Within ωB97X-D3(BJ), the metathesis reaction ScH2Br + BH3 → ScH3 + BH2Br in the gas phase is found to have a Sc-Br distance (reacting bond in the first reactant) of 2.44 Å, a Sc-Br Mayer bond order (reacting bond in the first reactant) of 1.01, a Hirshfeld charge on the Sc in the first reactant of 0.69 e, a B-H distance (reacting bond in the second reactant) of 1.20 Å, a B-H Mayer bond order (reacting bond in the second reactant) of 0.98 and a Hirshfeld charge on the B in the second reactant of 0.18 e.